DFT results

KNO3 [C2/c] by r2SCAN -> formation energy -1.04 eV/atom; vs observed: KNO3 (orthorhombic, Pnma): formation enthalpy = -495 kJ/mol, or -1.03 eV/atom
ordered In0.5Ga1.5Se3 [P1] by r2SCAN -> static dielectric constant 10.6
NaTl-type LiZn [Fd-3m] by PBEsol -> resistivity at 300 K of a square wire 8 nm wide 17.2 μΩ cm
cubic double perovskite BiLuBa2O6 by r2SCAN -> mean electron effective mass 0.35 m_e
AlSbO3 [P-31m] by r2SCAN+rVV10 -> calculated band gap 3.57 eV
AlTlF4 [C2/c] by HSE06 -> calculated least direct gap 5.65 eV, density 5.99 g/cm³, energy above competing phases -12 meV/atom; vs observed: AlTlF4 (tetragonal, P4/mmm): density = 6.09 g/cm³
RhMg2Sr2 [P21/m] by PBEsol -> density 3.59 g/cm³, states at Fermi level 0.50 per eV per atom
IrTcB4 [Pmm2] by anisotropic Eliashberg theory in r2SCAN -> superconducting temperature by anisotropic Eliashberg theory in r2SCAN 6.1 K